AlCuPt (Imm2)
functional: DFT (PBEsol)
density of states within about 0.2 eV of the Fermi energy: 0.287 states/eV per atom
average band velocity magnitude at EF: 9.241 10⁵ m/s
Hill shear modulus: 66.04 GPa
E_Hill: 177.4 GPa
orientationally averaged unscreened plasma frequency: 7.118 eV
direction-averaged resistivity scaling figure of merit (ρ0λ): 9.371 10⁻¹⁶ Ω m²

Cd₃LiPt₄ (I4/mmm)
functional: BEEF-vdW
density of states within about 0.2 eV of the Fermi energy: 0.335 states/eV per atom